{"formula": "low-density a-InGaZnO4 (ρ = 5.24 g/cm³)", "case": "O atom (bonded to 1 In, 1 Ga and 1 Zn at 1.81 to 2.29 Å), defect-free quenched configuration #7", "xc": "r²SCAN with semicore states", "remark": "such values missed their lab check; a learned potential made the glass", "quadrupole coupling C_Q of ¹⁷O [MHz]": 5.14}